First-principles data

We ran DFT (r2SCAN) on YLaH₄ in #166 and found that its first-stage gravimetric H₂ release capacity is 0.87 %.